First-principles data

compound & case & theory & remark & result \\
\hline
P replacing Al at the coincidence heterointerface of Al$_{3}$Sc(111) and the N-terminated (0001) face of WC-prototype TaN & one solute atom per 0.87 nm², with TaN strained -1.6% and -1.6% to fit a 1:4 surface-cell match at 0° rotation & r2SCAN & not checked against measurements; an idealized interface, with no sites tried inside the TaN & segregation energy from a substitutional site in bulk Al3Sc (negative if bound) (most stable site) -0.25 eV \\
W replacing Al at the coincidence heterointerface of Al$_{3}$Sc(111) and the N-terminated (111) face of TiN & most open Al site, solute density 1/0.87 nm⁻², coincidence cell 1:4, twist 0°, ε(TiN) = -3.4%, -3.4% & r2SCAN & not checked against measurements; an idealized interface, with no sites tried inside the TiN; a lower, rearranged form isn't counted & segregation energy from a substitutional site in bulk Al3Sc (negative if bound) -0.12 eV \\